Computed values

hexagonal La2O3, H_i-H_i associate, charge -1, spin 1/2, about C2 symmetry, nucleus: O with 4 La at 2.36 to 2.45 Å and 1 H at 2.46 Å, 2.46 Å from the atom with the most spin, mean of 2 alike
functional: DFT-HSE06
remark: this charge is never the stable one
a_iso(¹⁷O): -12.1 MHz
¹⁷O dipolar hyperfine coupling T (A∥ = a_iso + 2T): -9.63 MHz
C_Q(¹⁷O): -0.55 MHz
quadrupolar asymmetry parameter η_Q: 0.55
spin-up minus spin-down electron count in the atom's Voronoi cell: 0.053 electrons
PAW-sphere s spin population of the atom: 0.002 electrons

amorphous HfO2 surface bearing 6.7 OH groups per nm², reaction [C4H10O3P]H* + Hf(OtBu)4 → [C4H10O3P]Hf(OtBu)3* + tBuOH (Hf(OtBu)4 = tetrakis(tert-butoxo)hafnium) at a full inhibitor layer of butylphosphonic acid (bound by BuPO3H2 + OH* → PC4H10O3* + H2O; 3.3 per nm²), 1.19 nm² supercell
functional: rev-vdW-DF2//r²SCAN+rVV10
remark: not checked against measurements; crowded by its periodic images; one patch of a glass that a learned potential made
ΔE‡ (from the adsorbed state): 1.54 eV

two-atom system of uncharged In and Sn in free space, pair energy minus the sum of the isolated-atom energies, lowest state found
functional: scalar-relativistic LDA
remark: not checked against measurements
interatomic potential energy U(r) at r = 0.8 Å: 682.4 eV
interatomic potential energy U(r) at r = 0.9 Å: 433.3 eV
interatomic potential energy U(r) at r = 1 Å: 278.3 eV
interatomic potential energy U(r) at r = 1.1 Å: 178.2 eV
interatomic potential energy U(r) at r = 1.2 Å: 113.8 eV
interatomic potential energy U(r) at r = 1.3 Å: 72.60 eV

elementary step CH2CH* + * → CH2* + CH* on Mo(110)
functional: harmonic transition-state theory on optB88-vdW//rev-vdW-DF2
remark: the same calculation in rev-vdW-DF2 missed its lab check on barriers; the barrier may be far too high, as the path may not begin at the reactant's lowest pose; only an estimate, as no saddle converged
log10 of the forward rate constant in s⁻¹ at 200 °C: 3.7
log10 of the forward rate constant in s⁻¹ at 300 °C: 5.4
log10 of the forward rate constant in s⁻¹ at 400 °C: 6.6
lg(k_rev/s⁻¹) at 300 °C, site-normalised, unit coverages: 0.4

Ir on Zr's site in amorphous Zr41Si11N48, mean over sites
functional: DFT-r2SCAN
remark: not checked against measurements; a learned potential made the glass; some hops don't start from their lowest state; other atoms move most in some hops; some hops differ from the host atom's; only 2 sites gave a value; sites were chosen for an easy hop of the host's atom
vacancy-hop activation energy relative to Zr self-diffusion (migration barrier difference minus binding energy): -1.35 eV

Re4 cluster adsorbed on clean alpha-Al2O3(0001), without surface reaction
functional: rev-vdW-DF2
remark: the same calculation in r2SCAN+rVV10 missed its lab check; the flat form isn't level
energy of the heaped or upright form less the flat-lying form: -0.28 eV

InGaZnO4 (R3m) with S on 6.25% of the O sites (3.1×10²¹ cm⁻³), crystal with Ga and Zn in separate layers, periodic array of neutral dopants, site beside 1 Ga and 3 Zn, at the undoped r2SCAN lattice, site symmetry 3m, no spin-orbit coupling
functional: DFT-r2SCAN
remark: not checked against measurements; another form is close in energy, and other methods may prefer it
shift of the lowest VBM sublevel (doped − undoped): -0.472 eV
Bloch spectral weight of the lowest level of the split VBM: 15 %
ΔE on doping of the 2nd-lowest split VBM level: 0.396 eV
spectral weight of the second-lowest sublevel of the split valence band edge: 62 %

Cu(dmap)2 adsorbed on Al-terminated θ-CuAl2(001) precovered with 21.9 Cu per nm², 1.83 nm² cell, dmap: 1-dimethylamino-2-propoxide
functional: optB88-vdW//rev-vdW-DF2
remark: the same calculation in rev-vdW-DF2 missed its lab check on clean surfaces; the surface itself rearranges; a bond is so stretched that an adsorbate may be little more than its pieces; the layer has a lower arrangement that the search missed; the layer is metastable
binding energy to the surface (negative if bound): -4.38 eV

low-density a-InGaZnO4 model with ρ = 5.53 g·cm⁻³, O atom (neighbours Ga at 1.85 Å (which has 4 O), Ga at 1.87 Å (4 O), In at 2.21 Å (5 O); 2.94 Å from the defect) at an O vacancy (charge 0; the missing O was bonded to 2 In and 1 Ga; nearest metals Ga at 1.8 Å, In at 1.8 Å, In at 2.7 Å, Ga at 2.9 Å and Zn at 3.3 Å)
functional: HSE06 ΔSCF on r²SCAN geometries
remark: not checked against measurements; a learned potential made the glass
O 1s chemical shift in binding energy, referenced to the average of all O sites in the defect-free film: 0.19 eV

gaseous Mo(OHCH2O)(OH)I2
functional: ωB97M-V//ωB97X-D3(BJ)
spin multiplicity of the ground state: 3

zincite (OZn), V_Zn-Mg_Zn associate, charge -1, spin 1/2, about Cs symmetry, nucleus: Mg with 4 O at 1.88 to 1.98 Å, part of the defect, 3.36 Å from the atom with the most spin
functional: DFT-HSE06
remark: the isotropic part lacks core polarization
isotropic part of the ²⁵Mg hyperfine tensor: 0.08 MHz
axial component b of the ²⁵Mg hyperfine tensor (A_∥ = A_iso + 2b): -0.10 MHz

amorphous In2O3, In atom (with a share of the trapped electrons; neighbours O at 2.08, 2.11, 2.19 and 2.45 Å; nearest metal In at 2.73 Å; 3.54 Å from the defect) at interstitial H (charge -1; as a hydroxyl; nearest metals In at 2.6 Å, In at 2.7 Å, In at 2.8 Å, In at 2.9 Å and In at 3.0 Å)
functional: DFT-r2SCAN
remark: a learned potential made the glass; metals trap two of the electrons, and in HSE06 such forms are almost never as stable as charge +1; includes a lasting rearrangement of the glass
increase in s-electron count within the atomic sphere relative to the same atom without the defect: 0.13

t-O2Zr, Mn_Zr
functional: r²SCAN with HSE06 band edges
remark: less sure for a partly filled d or f shell; a charge may not be stable; the host's gap may be too narrow; this method missed its lab check
(3+/2+) triple donor level above the valence band: 0.78 eV
(3+/2+) triple donor level below the conduction band: 4.93 eV
(2+/+) double donor level above the valence band: 0.89 eV
(2+/+) double donor level below the conduction band: 4.82 eV

vacancy-compensated Ga-doped Pca2₁ Hf0.5Zr0.5O2, Ga on 6.25% of cation sites and vacancies on 1.56% of O sites, lattice-matched to the polar phase's (111) plane under 0% biaxial strain, own minimum-energy orientation, cation disorder from a single Hf15Zr15Ga2O63 SQS
functional: r²SCAN+rVV10
remark: not checked against measurements
shortest pseudocubic lattice parameter: 5.028 angstrom
intermediate-length cell edge in the pseudocubic setting: 5.054 angstrom
longest pseudocubic axis: 5.245 angstrom

a free-standing (101) film of 5 cation layers cut from tetragonal (P42/nmc) Hf0.5Zr0.5O2, indexed on a 3.6 × 3.6 × 5.2 Å cell, Hf and Zr in alternate planes, with 4 HF taken up on each face per 45 Å² cell
functional: PBEsol on r²SCAN+rVV10 geometries
remark: not checked against measurements
energy of the parent bulk crystal relative to the bulk monoclinic (P21/c) phase: 106.6 meV per cation

anatase (TiO2)_8 containing 1 substitutional Ge at Ti positions, P-42m symmetry, under stress-free conditions
functional: r²SCAN+rVV10
remark: not checked against measurements
smallest unit cell dimension: 3.757 angstrom
middle value of the three lattice constants: 3.757 angstrom
length of the longest cell axis: 9.538 angstrom
V_f.u.: 33.66 Å³
maximum atomic displacement from ideal positions: 0.08 angstrom

hydroxylated anatase TiO2(001) with 4.7 terminal OH/nm², reaction O-H* + Ti(OiPr)4 → O-Ti(OiPr)3* + iPrOH (first ligand exchange), 1.28 nm² surface cell
functional: r²SCAN+rVV10
difference in zero-point energy between the transition state and the adsorbed state: -0.08 eV
zero-point correction to E_TS, with the separated reactants as the zero of energy: -0.08 eV
zero-point energy correction to the adsorption energy before reaction: 0.00 eV
zero-point vibrational contribution to the energy of reaction, from isolated reactants to isolated products: -0.01 eV

gas-phase dissociation AlMe2Cl⁺ → AlMeCl⁺ + CH3
functional: ωB97M-V//ωB97X-D3(BJ)
remark: not checked against measurements
fragmentation energy at 0 K: 0.94 eV

N on O's site in amorphous In-Ga-Zn oxide (In:Ga:Zn = 3:2:1), at an O site originally bonded to Ga at 1.85 Å, Ga at 1.88 Å, In at 2.20 Å, Fermi level at the conduction band minimum, against ½N2 and ½O2
functional: HISS
remark: a learned potential made the glass; not checked against measurements, and a related check on crystals missed; one site in one model
E_f (q = +1): 6.12 eV
E_f (q = -1): 3.98 eV

aqueous [Al(SO4)(H2O)5]⁺, octahedral, singlet, ligand bound by 1 sulfuryl O; ligand, in any protonation state: sulfate
functional: ωB97M-V/SMD//B3LYP-D4 with no outer waters
Al IAO atomic charge: 1.52 e
IAO-derived net charge of bound SO4: -1.48 e
average net charge per water ligand from IAO population analysis: 0.19 e
IAO charge on the most positive H: 0.459 e

dissociation of adsorbed W(C2H4)Br into adsorbed W(C2H4) and Br on W(110)
functional: harmonic transition-state theory on r²SCAN+rVV10//rev-vdW-DF2
remark: the same calculation in rev-vdW-DF2 missed its lab check on barriers
log10 of the forward rate constant in s⁻¹ at 200 °C: 6.9
log10 of the forward rate constant in s⁻¹ at 300 °C: 7.8
log10 of the forward rate constant in s⁻¹ at 400 °C: 8.5
lg(k_rev/s⁻¹) at 300 °C, site-normalised, unit coverages: 10.4

alpha-quartz SiO2 (space group P3221), Os on Si's site, in its lowest form at each charge
functional: DD-r²SCAN
remark: the supercell may bias an open shell's anisotropy; not checked against measurements
lowest principal value of the elastic dipole tensor for q = +1, E_F = E_VBM (positive = expansive): -1.7 eV
elastic dipole P_mid (intermediate eigenvalue, positive for outward expansion of the crystal), charge +1, E_F = VBM: 0.6 eV
P_1 in the +1 charge state for E_F = E_v (elastic dipole principal values ordered P_1 ≥ P_2 ≥ P_3, positive for dilatation of the crystal): 5.1 eV

oxygen vacancy near the a-SiO2/a-InGaZnO4 interface (model 2), 1.8 Å into the amorphous SiO2 from interface 1, total charge 0, reaction: Si-Si + HCl → Si-Cl + H-Si
functional: HISS + transition-state theory with a kT/h prefactor
remark: one path at one site in one model; may include a change elsewhere in the stack; not checked against measurements
log10(k_f/s⁻¹) with zero-point energy correction at 125 °C: 8.1
log10(k_f/s⁻¹) with zero-point energy correction at 400 °C: 10.3
log10(k_rev/s⁻¹) with zero-point energy correction at 125 °C: -36.6
log10(k_rev/s⁻¹) with zero-point energy correction at 400 °C: -16.1

pristine TiN (100) facet, Cl atom (bonded to B, and to Ti of the surface; one of 3 alike) of intact adsorbed BCl3, coverage 0.86 × 10¹⁴ cm⁻²
functional: r²SCAN ΔSCF on r²SCAN+rVV10 geometries
remark: its lab check passed, but had no case like this
Cl 2p3/2 core-level binding energy relative to E_F (calibrated against one experimental peak): 200.17 eV